crystal	symmetry	functional	result
tetragonal AlGa2AgPr	I-4m2	PBEsol	density of states within about 0.2 eV of the Fermi energy 1.698 states/eV per atom; spin polarization near the Fermi level 83.65 %; largest single-site spin moment (m_max) 2.116 μ_B
cubic ZnIrSc2	Fm-3m	PBEsol+SOC	density of states within about 0.2 eV of the Fermi energy 0.568 states/eV per atom